DFT results

DFT-r2SCAN run on K2AgVCl6 [P-3m1], (10-10) surface, 11.9 Å film (remark: doubtful: the reference from which the result counts may be unsound) finished: γ_surf = 0.03 J m-2
DFT (LDA) run on Sn2BaCs2S4(010) surface [C2/m, No. 12], 8.3 Å thick finished: valence band maximum below the vacuum level = 3.64 eV
DFT-r2SCAN run on ZnRh3La2(10-10) surface [P63/mmc, No. 194], 14.5 Å thick finished: electron work function = 2.84 eV
PET-OMat-S (machine-learned potential) run on Co3CuAl4 [P4/mmm], neutral Cu-on-Al antisite (8-fold site), 32-atom cell, from the pure elements finished: formation enthalpy = 1.64 eV
PET-OMAD-S (machine-learned potential) run on SnNb4Se8 [F-43m, No. 216] (remark: without LO-TO splitting) finished: top zone-centre optical mode = 286 cm⁻¹
DFT-PBEsol run on InBi2S4I(010) surface [C2/m, No. 12], 3.9 Å thick finished: calculated minimum vertical band gap = 2.231 eV
DFT (LDA) run on AlGa2In2As5(100) surface [I-4m2, No. 119], 6.2 Å thick (remark: doubtful: it includes the strain energy of another functional's geometry) finished: γ_surf = 0.80 J m-2
sX-LDA run on MgCd2Te3 [Cmc21], (110) surface, 9.0 Å film finished: calculated E_gap = 2.37 eV
DFT-PBEsol run on ZnHgMg2S4 [P3m1, No. 156] finished: CBM effective mass = 0.17 mₑ
PBEsol+DMFT run on Fe3LaGe2 [P63/mmc, No. 194], neutral lanthanum-on-iron antisite defect (La_{Fe}) (7-fold site), 36-atom supercell finished: maximum PM-phase persistent d-shell moment = 2.491 Bohr magnetons, instantaneous d-shell moment (maximum over sites) = 2.717 Bohr magnetons
DFT-r2SCAN run on BiAg5Mg4(110) surface [P4/mmm, No. 123], 7.1 Å thick finished: density of states N(E) averaged over approximately EF ± 0.2 eV = 0.350 states/eV per atom
HISS+SOC run on WAlLaO6(11-20) surface [P312, No. 149], 10.1 Å thick finished: calculated minimum vertical band gap = 5.052 eV
DFT-PBEsol run on Co2ZrHf2Si3 [Cmcm, No. 63], neutral silicon vacancy (V_{Si}) (next to 2 Co, 4 Hf and 3 Zr), relative to the pure elements, supercell of 48 atoms finished: formation enthalpy = 4.25 eV
PBEsol+DMFT run on NbCl3I [C2/m, No. 12], selenium substitutional on chlorine (Se_{Cl}) (2-fold site), on 1 of 18 sublattice sites finished: maximum PM-phase persistent d-shell moment = 0.568 Bohr magnetons, instantaneous d-shell moment (maximum over sites) = 1.645 Bohr magnetons
optPBE-vdW run on In4P3As [Pmm2], Se substituting for As, 1 in 4 (remark: doubtful: it includes the strain energy of another functional's geometry) finished: substitutional energy = 0.03 eV
DFT-r2SCAN run on ReKO4 [C2/c, No. 15], cesium substitutional on potassium (Cs_{K}), on 1 of 4 sublattice sites finished: calculated largest energy gap near the Fermi level = 4.433 eV, calculated occupied-unoccupied gap = 4.433 eV
MS-B86bl run on HfSnS2Te2 [P3m1], neutral S vacancy (site 1 of 4), 36-atom cell finished: density of states N(E) averaged over approximately EF ± 0.4 eV = 0.410 states/eV per atom
DFT-HSE06 run on Sc3RhGa3Si2 [P-62m], (10-10) surface, 17.0 Å film finished: electron work function = 3.59 eV
DFT-HSE06 run on RbHS(11-20) surface [R3m, No. 160], 7.7 Å thick finished: valence band maximum below the vacuum level = 5.20 eV
DFT (LDA) run on CoTe [P4/nmm, No. 129] finished: density of states N(E) averaged over approximately EF ± 0.2 eV = 0.955 states/eV per atom, Fermi velocity averaged over the Fermi surface = 3.056 10⁵ m/s
r2SCAN+rVV10 run on Cs2HfBrI5 [I4mm], Rb substituting for Cs, 1 in 8 finished: substitutional energy = 0.34 eV
DFT (LDA) run on Mo3WSe8 [P-6m2, No. 187], antimony substitutional on tungsten (Sb_{W}), on 1 of 4 sublattice sites (remark: doubtful) finished: net spin magnetisation per cell = 0.000 Bohr magnetons, maximum spin magnetic moment on a single atom = 0.000 Bohr magnetons
DFT (LDA) run on SiS2 [P21/c], Cr substituting for Si, 1 in 12 finished: net spin magnetisation per cell = 2 Bohr magnetons, maximum spin magnetic moment on a single atom = 2.139 Bohr magnetons
PET-OMAD-S (machine-learned potential) run on Hg7Cd5S10Se2 [Pm, No. 6] finished: vt (polycrystal) = 1.499 km s⁻¹, elastic Debye temperature θD = 170.9 K